Simulation summary

Q: What does HSE06 on r²SCAN geometries (VASP) give for Sb solute atom at an Ga lattice site, coherent TB on (111), in GaP (F$\bar{4}$3m) (rotational twin, q = 0, referenced to the corresponding bulk site) (remark: not checked against measurements)?
A: The E$_{site}$ (hexagonal stacking, 1.2 Å from the fault midplane toward the anion face) is -0.059 eV and the site energy ΔE in a cubic stacking environment, 2.0 Å from the centre of the planar defect towards the cation-terminated face is -0.195 eV.